DFT results

According to DFT (PBEsol), polar orthorhombic (Pca21) ZrO₂ with La on 6.25% of the cation sites and compensating vacancies on 1.56% of the O sites ((111)-oriented film at -2% epitaxial strain, biaxial, one Zr₃₀La₂O₆₃ special quasirandom structure, uniform switching through the Pbcm phase, oxygen ions passing through the cation planes) (remark: the same calculation in r2SCAN+rVV10 missed its lab check; real films switch at far lower fields) has an intrinsic coercive field for forward switching, from the steepest slope of the energy path of 13.2 MV/cm and a homogeneous-switching coercive field from the path's steepest slope, backward of 13.2 MV/cm.
At the DFT (r2SCAN) level, an O atom (bonded to 4 In; 3.30 Å from the defect) at an O vacancy (charge 0; the missing O was bonded to 3 In and 1 Zn; nearest metals Zn at 1.6 Å, In at 2.0 Å, In at 2.0 Å, In at 2.9 Å and In at 3.1 Å) in amorphous In-Zn mixed oxide with a molar In-to-Zn ratio of 1:1 (remark: not checked against measurements; a learned potential made the glass; with the core hole its sign may differ) shows an initial-state contribution to the O 1s binding energy shift from the average over O atoms in the defect-free film of 0.27 eV and a change in the atom's initial-state O 1s binding energy on introducing the defect of 0.02 eV.
At the r2SCAN on HSE06 geometries level, La on Hf's site next to Sc on Hf's site in HfZrO4 (Pc) (polar orthorhombic phase, Hf and Zr in alternate (001) planes, charge -1, spin 1/2, about C1 symmetry, nucleus: Hf with 7 O at 2.05 to 2.20 Å, 3.12 Å from the atom with the most spin) (remark: this charge is never the stable one) shows a site spin magnetisation (Voronoi-cell integration) of -0.006 electrons.
At the hybrid DFT (HSE06) level, Rh_Ga in GaN (charge +1, spin 1/2, about C1 symmetry, nucleus: Ga with 4 N at 1.93 to 1.94 Å, 3.27 Å from the atom with the most spin) shows a C_Q(⁶⁹Ga) of 8.40 MHz, an EFG asymmetry parameter η of 0.53, a site spin magnetisation (Voronoi-cell integration) of 0.011 electrons, a s-projected spin magnetization within the atom's PAW sphere of 0.001 electrons, a p-projected spin magnetization within the atom's PAW sphere of 0.003 electrons and a d contribution to the site's PAW-sphere spin magnetisation of 0.006 electrons.